Simulation summary

[r2SCAN] BaPtAg2 [R3m]: volume per atom = 25.9 Å³/atom
[r2SCAN] GeLaRh [I41md]: volume per atom = 22.6 Å³/atom
[r2SCAN] FO4Sb3 [P2/c]: volume per atom = 16.5 Å³/atom
[r2SCAN] Ca2N4NaTc [Pmn21]: volume per atom = 16.1 Å³/atom